hydroxylated α-cristobalite SiO2(101) (single silanols, 4.9 OH/nm²), surface O atom (bonded to H, and to Ga of the adsorbate; accepting an H bond from O; 1.2 Å above the adsorbate-free surface's top heavy atom) beside reacted GaMe (split into GaHO (with OH from the slab, with no bond to the surface) and CH3 (on Si)), coverage 0.61 per nm²; HSE06 ΔSCF on r²SCAN+rVV10 geometries (remark: its lab check passed, but had no case like this; other products may be lower); O 1s core ionization energy (relative to the vacuum level of the surface with no adsorbate, calibrated using one experimental peak): 536.87 eV; ΔBE(O 1s) vs. the substrate peak: -1.08 eV